Simulation summary

I-atom loss on electron ionization of gaseous HfI₃ (products: HfI₂⁺ + I + 2 e⁻) by r2SCAN-D4//ωB97X-D3(BJ) (remark: not checked against measurements; includes a large, rough spin-orbit shift) -> thermochemical reaction threshold ΔE(0 K) 10.97 eV
a shorted capacitor of polar (Pca21) Hf0.5Zr0.5O2 (111) between Ru(0001) electrodes, 6 cation planes thick, ordered alloy, hcp Ru strained to fit the film, abrupt single-domain model, polarization counted from cubic fluorite, polarized from bottom to top, with one added H atom just above cation plane 1 from the bottom (by its place in the cubic fluorite), one per 45 Å², neutral cell, planes counted from the interface that the polarization points away from by r2SCAN+rVV10 (remark: not checked against measurements) -> layer-projected DOS at the Fermi energy, cation layer 1 0.084 per eV per cation, layer-projected DOS at the Fermi energy, cation layer 2 0.0042 per eV per cation, layer-projected DOS at the Fermi energy, cation layer 3 0.00022 per eV per cation, layer-projected DOS at the Fermi energy, cation layer 4 0.00037 per eV per cation, layer-projected DOS at the Fermi energy, cation layer 5 0.0068 per eV per cation, layer-projected DOS at the Fermi energy, cation layer 6 0.13 per eV per cation
the reaction W(CH3)6* → W(CH3)5* + CH3* on W(110) by rev-vdW-DF2 (remark: this method missed its lab check) -> forward activation barrier from the adsorbed reactant 0.04 eV, Ea,app (from the gas-phase reactant) -0.80 eV
interstitial H in amorphous In-Sn-Zn oxide (In:Sn:Zn = 3:1:2), 145-atom sample no. 1 by DFT-r2SCAN (remark: a learned potential made the glass; not checked against measurements; the RPA puts such levels lower in energy) -> conduction band minimum minus the (+1/-1) transition level from the lowest formation energy over sites in each charge state (only the hydride included for -1) -1.39 eV
gaseous Mo(OMe)4⁻, anion of: tetramethoxomolybdenum by ωB97M-V//ωB97X-D3(BJ) (remark: a ground state's spin is unsure) -> spin multiplicity of the ground state 4
Zr interstitial within a freestanding 1T-ZrSe₂ monolayer by DFT-HSE06 (remark: the same atoms are lower as another defect; the spin is unsure; a carrier spreads over the cell; such sites, shapes and spins missed their lab check) -> M_tot (spin only, q = 0) 2 Bohr magnetons
LaRh₂P₂ (lanthanum rhodium phosphide) in P4/nmm, r2SCAN-optimized geometry by DFT-PBEsol -> product of bulk resistivity and electron mean free path for current along a, with constant mean free path 15.2 ×10⁻¹⁶ Ω m², (ρ₀λ)_c, constant mean free path 35.0 ×10⁻¹⁶ Ω m², ρλ product (constant mean free path, from the direction-averaged conductivity) 18.7 ×10⁻¹⁶ Ω m²
the reaction SiCH3* + H* → CH4* + Si* on Si-terminated Mo3Si(110) by harmonic transition-state theory on rev-vdW-DF2 (remark: this method missed its lab check on barriers) -> 200 °C forward rate constant per site at unit coverages, log10(k/s⁻¹) -5.4, 300 °C forward rate constant per site at unit coverages, log10(k/s⁻¹) -2.2, 400 °C forward rate constant per site at unit coverages, log10(k/s⁻¹) 0.1, log10 of the reverse rate coefficient in s⁻¹ per surface site at 300 °C, for unit coverages of the reacting species -5.2
perovskite phase of GdScO₃, orthorhombic Pnma, fully relaxed, pseudocubic setting with a ≤ b ≤ c by DFT (LDA) (remark: the same calculation in r2SCAN+rVV10 missed its lab check) -> soft phonon frequency for polarization along a 137 cm-1, soft-mode frequency along the b axis 174 cm-1, soft-mode frequency (E ∥ c) 174 cm-1, soft-mode fraction of the ionic dielectric tensor component ε_ion,aa 0.60, proportion of the ionic dielectric response along b arising from the soft phonon 0.28, relative weight of the soft mode in the phonon part of the permittivity (E ∥ c) 0.28
Si(100)-(2×1):H with one H bonded to each Si of every dimer, band of the skeletal bend at N bonded to two C and Hf (mixed with the skeletal bend at Hf bonded to five C, two N and Si; motion of the slab's own bonds; 2 modes per cell) at the reacting site after the step Si-H* + HfCp(NMe2)3 → Si-Hf(C5H5)(NMe2)2* + HNMe2, 1.2 nm² surface cell by DFT-PBEsol (remark: not checked against measurements; the product may have lower forms; less sure, as it couples to atoms that were held; rough, from few k-points) -> in-plane IR intensity per cell (x + y) 14 km/mol
aluminum(III) oxide (Al₂O₃), Al PKA, corundum-type, single 42.8 eV recoil event in a cell of 190 atoms at 0 K, primary knock-on atom bonded to 6 O, launched ~3° off [11-20] and 29° off the vector to a bonded neighbour, aimed to miss the Al atom 4.8 Å ahead by 0.2 Å by r2SCAN molecular dynamics -> final N_vac(Al) 1, final N_vac(O) 0.00, number of displaced atoms remaining (interstitial, off-site or antisite) 1, number of same-species replacements 0.00, distance between the initial and final positions of the primary knock-on atom (PKA) 2.6 angstrom
amorphous Si₂N₂O surface terminated with 1.7 NH₂, 3.4 OH and 3.4 NH groups per nm², reaction N-H* + Ru(EtCp)2 → N-Ru(EtCp)* + EtCpH (Ru(EtCp)2 = bis(ethylcyclopentadienyl)ruthenium), 1.18 nm² supercell, gas pressure 10 Pa by transition-state theory on optB88-vdW//r2SCAN+rVV10 (remark: r2SCAN+rVV10 missed its lab check on sticking probabilities; an upper limit; its edge-sharing tetrahedra may be unusually reactive; one patch of a glass that a learned potential made; the slab has a lower form; with estimated vibrations) -> lg(r_net / s⁻¹) per site, competing pathways excluded, T = 150 °C -16.9, lg(r_net / s⁻¹) per site, competing pathways excluded, T = 250 °C -12.8, lg(r_net / s⁻¹) per site, competing pathways excluded, T = 350 °C -10.0, lg(r_net / s⁻¹) per site, competing pathways excluded, T = 450 °C -8.3
surface-bound SiHF₂ on silicon-terminated TaSi₂(10-12) by r2SCAN+rVV10//rev-vdW-DF2 (remark: the same calculation in rev-vdW-DF2 missed its lab check) -> formation energy referenced to gas-phase HF, SiH₄ and H₂ -3.33 eV
gas-phase reaction cyclo[C(CH3)(SiI3)CHCHCHCH] → cyclo[C(CH2)CHCHCHCH] + SiHI3 by CCSD(T)//PBE0-D3(BJ) (remark: the same calculation in ωB97M-V missed its lab check on main-group barriers) -> enthalpy barrier at 298 K for one step 323.7 kJ mol⁻¹
copper dialuminide (CuAl₂) in I4/mcm, Sᵢ by PBEsol + defect scattering theory (remark: not checked against measurements) -> average residual resistivity per at.% over crystal directions, dilute limit 12.2 μΩ cm per at.%
AlN(10-10), with one NH2 on each top Al and one H on each top N, after replacing 1.1 NH2 per nm² by F, reaction NH2(surface) + HF(g) → F(surface) + NH3(g), 0.93 nm² cell by RPBE//r2SCAN+rVV10 (remark: not checked against measurements) -> average reaction energy from zero to this coverage -1.55 eV
amorphous TiO₂ surface bearing 4.1 OH groups per nm², reaction O-H* + MoO2Cl2 → O-MoO2Cl* + HCl at a full inhibitor layer of bis(dimethylamino)dimethylsilane (bound by SiMe2(NMe2)2 + H* → SiC4H12N* + C2H7N; 2.0 per nm²), 1.46 nm² supercell, gas pressure 10 Pa by transition-state theory on r2SCAN+rVV10 (remark: not checked against measurements; one patch of a glass that a learned potential made; with estimated vibrations) -> lg(r_net / s⁻¹) per site, competing pathways excluded, T = 250 °C 0.0, lg(r_net / s⁻¹) per site, competing pathways excluded, T = 400 °C 0.0, lg(r_net / s⁻¹) per site, competing pathways excluded, T = 550 °C 0.0
Al interstitial in a-Al₂O₃, charge state +1, averaged over the lowest-energy site in each cell by DFT-r2SCAN (remark: a learned potential made the glass) -> net Bader charge of Al 1.83 e, net spin moment 0 Bohr magnetons
α-quartz silicon(IV) oxide in P3₂21, Hᵢ-V_Si, charge +1, C1 symmetry, local vibrational mode: the 2nd highest of 3 found about its light atoms, mainly a stretch of O-O by DFT-r2SCAN (remark: its lab check passed, but had no case like this; further local modes may be missing; may depend on the cell's size and k-points) -> harmonic frequency ω 1632 cm-1, harmonic vibrational frequency with ¹⁸O substituted for ¹⁶O at the defect O atom 1586 cm-1, harmonic LVM frequency (¹⁸O instead of ¹⁶O on one atom 1.21 Å away from the defect oxygen) 1586 cm-1
reaction Ir(MeCp)(cod)* → Ir(cyclo[CCH2CH2CHCHCH2CH2CH])(MeCp)* + H* on Ir(111) precovered with 5.6 NH per nm², 1.61 nm² cell, cod: 1,5-cyclooctadiene by harmonic transition-state theory on r2SCAN+rVV10//rev-vdW-DF2 (remark: the same calculation in rev-vdW-DF2 missed its lab check on clean surfaces' barriers; the layer has a lower arrangement that the search missed; the search may have missed a lower arrangement of the layer; any barrier to entering the layer is left out; may be too fast, as any rise to the separated fragments isn't counted) -> log10 of the reactive uptake coefficient at 300 °C, excluding site blocking by the layer -1.2
interstitial B in a stack of orthorhombic Hf0.5Zr0.5O2 between TiN(111) electrodes with 5.6 more O per nm², 1.6 Å from the terminating plane of the electrode at interface 1, density per area 6.3×10¹³ cm⁻² by DFT-PBEsol (remark: one site in one model; the defect moves or rebonds away from this site; not checked against measurements) -> formation energy at the electrode's Fermi level (against α-rhombohedral B) 1.04 eV
bare C54-TiSi2(001), O atom (bonded to C, and to Si and Ti of the surface) of intact adsorbed CF3COOH, coverage 0.64 per nm² by PBEsol ΔSCF on r2SCAN+rVV10 geometries (remark: not checked against measurements; the thin slab distorts; the surface is metastable, as it has a lower form) -> O 1s core-level shift (CLS) from O bound to C in gas-phase CF₃COOH after conversion to the vacuum scale by adding the adsorbate-free surface's work function -3.23 eV
second intermediate in the aqueous oxidation of the Ge-H bond of GeF3-H by peracetic acid, 3 further explicit waters, etchant at 1 mol/L, multistep oxidation; at this point: adduct by B3LYP-D4/C-PCM -> length of the Ge–H bond to the leaving group 1.530 angstrom
one Pt atom on free-standing monolayer 1H-WSe2 with two neighbouring empty Se columns by r2SCAN+rVV10 (remark: not checked against measurements; leaving the opening costs more) -> activation energy for penetration of the sheet from the site where it lands 0.66 eV
beta-Si3N4 in P63/m, vacancy of N next to interstitial H, charge -1, spin 1/2, on the N site with 3 Si at a mean 1.74 Å, about C1 symmetry, nucleus: N with 3 Si at 1.71 to 1.77 Å, 3.91 Å from the atom with the most spin by PBEsol on HSE06 geometries (remark: this charge is never the stable one) -> isotropic part of the nitrogen-14 hyperfine tensor 24.1 MHz, dipolar hyperfine coupling T of ¹⁴N (A∥ = A_iso + 2T) 1.93 MHz, ¹⁴N quadrupole coupling constant e²qQ/h -2.31 MHz, atomic spin population (Voronoi partitioning) 0.044 electrons
N on O's site in amorphous Ga-Zn oxide (Ga:Zn = 5:1), at an O site originally bonded to Ga at 1.80 Å, Ga at 1.83 Å, Zn at 2.03 Å by DD-PBE0 (remark: a learned potential made the glass; not checked against measurements, and a related check on crystals missed; one site in one model) -> (+1/-1) CTL below the CBM 2.01 eV, (+1/-1) CTL above the VBM 2.80 eV
Mg atom occupying an Ti site in amorphous TiSi, site average by RPBE on r2SCAN geometries (remark: not checked against measurements; a learned potential made the glass; sites were chosen for an easy hop of the host's atom) -> Em into a neighbouring V_Ti 0.37 eV
SiO(OH)⁻ + OH dissociation channel of gas-phase SiO(OH)₂⁻ by ωB97M-V//ωB97X-D3(BJ) (remark: not checked against measurements) -> 0 K dissociation energy 3.30 eV
the gas-phase dissociative electron attachment e⁻ + GeH2(iPr) → GeH(iPr) + H⁻ by B2GP-PLYP-D3(BJ)//ωB97X-D3(BJ) (remark: not checked against measurements) -> thermochemical reaction threshold ΔE(0 K) 1.85 eV
aqueous [SbF5]²⁻, distorted square pyramidal, singlet by B3LYP-D4/C-PCM with no outer waters -> shortest bonded Sb–F distance 2.015 angstrom, max. Sb-F bond distance 2.151 angstrom
low-density amorphous InGaZnO₄ (5.24 g/cm³), O atom (bonded to 1 In, 1 Ga and 2 Zn; 1.93 Å from the defect) at an O vacancy (charge +2; the missing O was bonded to 1 Ga and 3 Zn; nearest metals Zn at 1.8 Å, Ga at 2.0 Å, Zn at 2.8 Å, Zn at 2.8 Å and In at 3.5 Å) by LAK on r2SCAN geometries (remark: such values missed their lab check; a learned potential made the glass; includes a lasting rearrangement of the glass) -> ¹⁷O QCC (C_Q) 3.96 MHz
the gas-phase dissociation Ga(MeCp)⁺ → Ga + MeCp⁺ by ωB97M-V//ωB97X-D3(BJ) (remark: not checked against measurements; a ground state's spin is unsure) -> 0 K dissociation energy 3.66 eV